DFT results

r²SCAN+rVV10 predicts that the band of the O-H stretch of hydrogen-bonded OH bonded to Si (the higher in wavenumber of 2 such; one mode per cell) at the reacting site after the step O-H* + RuCpEt(CO)2 → O-Ru(C5H5)(CO)2* + C2H6 on OH-terminated α-cristobalite SiO2(101) with 4.9 single Si-OH groups per nm² (1.6 nm² cell) (remark: such values missed their lab check in r2SCAN+rVV10; the product may have lower forms) has a wave number (harmonic) of 3625 cm-1 and a harmonic wavenumber after deuteration (H → D) of 2641 cm-1.
HSE06 on r²SCAN+rVV10 geometries gives antipolar orthorhombic (Pbca) Hf0.5Zr0.5O2 with Li on 6.25% of the cation sites and compensating vacancies on 4.69% of the O sites (stress-free, one quasi-random Hf15Zr15Li2O61 cell) (remark: not checked against measurements; the polar phase is strongly distorted) a relative energy with respect to the ferroelectric Pca2_1 phase of -0.3 meV per formula unit.
r²SCAN molecular dynamics gives the recoil ejection of Al(NH3) from the surface of AlN(0001) with 0.75 ML NH2 and 0.25 ML NH3 on top Al sites (kick along the outward normal to the group Al(NH3) as a whole, which has 3 Al-N bonds to the surface and whose Al lies 2.54 Å below the highest atom, 1.00 nm² cell at 0 K, one trajectory after a recoil of 23.66 eV) a potential energy gain after 44.68 fs of 12.28 eV, a potential energy gain after 52.27 fs of 11.94 eV, a potential energy gain after 60.22 fs of 12.16 eV, a potential energy gain after 88.57 fs of 14.68 eV and a potential energy gain after 105.07 fs of 14.38 eV.
HSE06-D3(BJ)//r²SCAN+rVV10 predicts that the ligand transfer O* + CCl4 → O-CCl3* + Cl*, which hands Cl to a top W atom (originally bonded to 5 O) on clean (001) facet of m-WO3 (1.08 nm² cell) (remark: not checked against measurements; the saddle may be that of another motion) has a forward activation barrier starting from the adsorbed reactant of 1.58 eV, an ETS − E_separated reactants of 0.98 eV, a reverse activation energy of 1.56 eV and an overall barrier (largest rise from any state to a later one) of 1.58 eV.
HSE06 predicts that Mo substituting for In in zinc blende InP in F-43m (in its lowest form at each charge) has a formation energy relative to the unstrained crystal at -1.5% hydrostatic volume strain, charge +1, Fermi energy at the valence band edge of -49 meV, a formation energy relative to the unstrained crystal at +1.5% hydrostatic volume strain, charge +1, Fermi energy at the valence band edge of 48 meV, an E_form(ε_biax = -2%) − E_form(ε_biax = 0), (001) plane, q = +1, EF = EV of 6 meV, an E_form(ε_biax = +2%) − E_form(ε_biax = 0), (001) plane, q = +1, EF = EV of 182 meV, a change in defect formation energy at -1% strain under uniaxial stress along [110], charge state +1, Fermi level at the VBM of 35 meV and a change in defect formation energy at +1% strain under uniaxial stress along [110], charge state +1, Fermi level at the VBM of 46 meV.
RPBE-D3//r²SCAN+rVV10 predicts that Hf(NMe2)4 adsorbed on bare amorphous HfO2 (coverage 0.84 per nm², intact) (remark: not checked against measurements; one small patch, and a learned potential made the glass) has an adsorption energy E_ads (negative = exothermic) of -3.11 eV.
HSE06 predicts that interstitial H near the interface of Al2O3 on cation-terminated In0.5Ga0.5As(001) (0.6 Å into the amorphous Al2O3 from interface 1, the upper cation-terminated (001) face of In0.5Ga0.5As against Al2O3, bonded to 1 O at charge +1, bonded to 1 O at charge -1) (remark: one site in one model; one charge is only metastable; includes a wider rearrangement of the stack; the H stays a proton, with its electrons on the stack's own atoms; not converged with the cell's size; this method missed its lab check; includes rebonding) has a configuration coordinate displacement ΔQ for the 0/-1 transition of 19.7 amu^½ Å.
RPBE on r²SCAN geometries predicts that Mn diffusing by the vacancy mechanism in IrSi in Pnma (on Ir's site, paired with a vacancy of Ir, axes b < a < c) (remark: not checked against measurements) has a binding energy of the solute–vacancy pair (positive values mean binding) of 0.01 eV.
PBE0-D3(BJ)//ωB97X-D3(BJ) gives the gas-phase reaction HfI4 + cyclo[OSiH2OSiH2OSiH2OSiH2] → Hf(OSiH2OSiH2OSiH2OSiH2I)I3 (second reactant: a molecular model of a siloxane ring of four Si; surface modeled: silica) (remark: not checked against measurements; the new group bends back onto the metal, which a surface may not allow) a ΔrH(298 K) of -23.4 kJ/mol.
rev-vdW-DF2 gives atomic oxygen incorporated interstitially just below the Sc-terminated (010) facet of ScSi (axes c < a < b, 1.7 O atoms/nm², most stable site up to 2.15 Å deep) (remark: run without spin, though it may be magnetic) a maximum relaxation distance of any host atom of 0.41 Å and a host-lattice distortion energy E_dist of 0.91 eV.
r2SCAN gives a Ga atom (bonded to 4 O; 3.62 Å from the defect) at an O vacancy holding one H (charge +1; as H on metal; the missing O was bonded to 2 Ga and 1 Zn; nearest metals Ga at 1.9 Å, Ga at 2.0 Å, Zn at 2.6 Å, Zn at 3.0 Å and Zn at 3.4 Å) in amorphous Ga-Zn-O with Ga:Zn = 1:5 (remark: not checked against measurements; a learned potential made the glass; without the cell's charged background, about 0.2 eV higher per unit of positive charge; with the core hole its sign may differ) a ΔEB(Ga 1s, initial state) with respect to the pristine-film Ga average of 0.16 eV and a defect-induced initial-state shift in the Ga 1s binding energy of the same atom of 0.14 eV.
r2SCAN predicts that F on O's site next to interstitial H in α-SnO in P4/nmm (charge +2, C1 symmetry, local vibrational mode: the 2nd highest of 3, a bend or wag of H across its bond to O) has a wave number within the harmonic approximation of 994 cm-1, a vibrational wavenumber in the harmonic approximation using a cell with 72 sites and a single k point of 1014 cm-1 and a harmonic vibrational frequency of the deuterated defect (H → D) of 711 cm-1.
BEEF-vdW on rev-vdW-DF2 geometries gives an ordered monolayer of the amine C10H6F17N (R-NH2 → RNH2*, R = 1H,1H,2H,2H-perfluorodecyl) on bare hexagonal La2O3(0001) (2.49 molecules per nm², 1 per cell) (remark: this kind of calculation missed its lab check; such changes were mostly too negative) a coating-induced work function change Δφ from the vacuum level shift under flat-band conditions of -0.58 eV.
PBEsol on rescaled r²SCAN geometries predicts that Al3Hf in I4/mmm (D022 structure) (remark: not checked against measurements) has an area-normalized bulk ballistic conductance G_bal/A along [100] at room temperature of 0.521 ×10¹⁵ S/m².
r²SCAN+rVV10 predicts that the added Y atom (originally bonded to 6 F) carrying 1 hfac (the surface has 1 F fewer) on YF3(010) with an extra YF3 formula unit (1.66 nm² cell) has a net Bader charge on the Y atom of 2.37 e, a total Bader charge on the ligands of -0.79 e, a displacement of the Y atom toward the vacuum of -0.07 Å, a d_min(Y–surface) of 2.10 Å and a no. of Y-surface bonds left of 5.
HSE06 ΔSCF on r²SCAN geometries predicts that Sn on In's site next to a vacancy of In in CuAu-I ordered InGaAs2 in P-4m2 (In and Ga in alternate (001) planes (the real alloy is mostly random), charge -2, atom: As with 2 Ga at 2.45 Å and 1 In at 2.61 Å, 2.2 Å from the defect) (remark: such values missed their lab check; one k-point can split like atoms by about 0.3 eV) has an EB(As 3d) − EB(As 3d, perfect crystal) of -0.97 eV.
PBEsol predicts that an O–Sb defect pair (O_{i}–Sb_{Ge}) in diamond-cubic Ge in Fd-3m (at the measured lattice, charge +1, C1 symmetry, local vibrational mode: the 2nd highest of 2) has a vibrational wavenumber in the harmonic approximation using a cell with 64 sites and a single k point of 428 cm-1.
r²SCAN+rVV10//rev-vdW-DF2 gives Ni(EtCp)2 adsorbed on Al/Ni-terminated NiAl(110) precovered with 7.3 CH3 per nm² (1.64 nm² cell) (remark: the same calculation in rev-vdW-DF2 missed its lab check on clean surfaces) an E_ads (negative if bound) of -0.85 eV and a change in adsorbate binding energy from the clean surface (positive = weakened, negative = strengthened) of 0.18 eV.
PBEsol ΔSCF on r²SCAN+rVV10 geometries predicts that a C atom (bonded to O and Mo, and to O of the surface) of intact adsorbed Mo(CO)6 on bare MgO(100) (coverage 0.71 per nm²) (remark: not checked against measurements; a bond of the surface opens; less sure, as electrons probably drifted into a level that the hole pulls down) has a C 1s CLS relative to the C bonded to O and Mo in gas-phase molybdenum hexacarbonyl of -1.92 eV.
r2SCAN gives Mn on the Si site at the (111) twin boundary in MnP-type NiSi (one solute atom per 1.14 nm²) (remark: not checked against measurements; the cut leaves faces that lie above the crystal's plain ones) a Rice-Wang change in cleavage work per impurity atom (negative when embrittling), impurity at its minimum-energy site on either cleaved surface of -0.84 eV, a work of separation with solute minus that without, per area (solute at the most stable site of either fracture surface) of -0.12 J/m^2 and a solute segregation energy to the free surface of NiSi, substitutional bulk reference, most favourable site on either fracture surface (negative favours segregation) of -0.83 eV.
rev-vdW-DF2 gives Al(CH3O)I2 adsorbed on the ZrAl3(110) surface, D0₂₃ structure, Al-terminated (remark: this method missed its lab check) an E_ads (negative if bound) of -3.06 eV and a formation energy referenced to solid Al and gas-phase CH4, H2O, HI and H2 of -4.48 eV.
r²SCAN+rVV10//rev-vdW-DF2 gives CH2OH adsorbed on Rh(211) precovered with 1.7 acac per nm² (1.78 nm² cell, acac: acetylacetonate) (remark: the same calculation in rev-vdW-DF2 missed its lab check on clean surfaces; the slab's lower magnetic state isn't used; the clean surface's cell may differ in width) a change in adsorbate binding energy from the clean surface (positive = weakened, negative = strengthened) of 0.02 eV.
r2SCAN gives Pt diffusing by the vacancy mechanism in Pd2Si in P-62m (on Pd's site, paired with a vacancy of Pd) (remark: not checked against measurements) a binding energy of the solute–vacancy pair (positive values mean binding) of 0.10 eV.
PBEsol + harmonic transition-state theory on rescaled r²SCAN geometries and vibrations predicts that S_{i} diffusion in TiC in Fm-3m (at rest S takes a site of C and pushes that atom out, under 1 bar of S2, as if the solution stayed dilute and no compound formed) (remark: not checked against measurements; the lowest interstitial has a host atom off its site, which may take a high barrier to reach; in the undisturbed crystal it would dissolve less, bind to vacancies much more strongly and perhaps move faster; a lower path may have been missed; reaching this path from the most stable site may cost more) has a log10 permeability in atoms/(m·s) at 100 °C of -86.4, a log10 permeability in atoms/(m·s) at 400 °C of -40.1 and a log10 permeability in atoms/(m·s) at 800 °C of -18.6.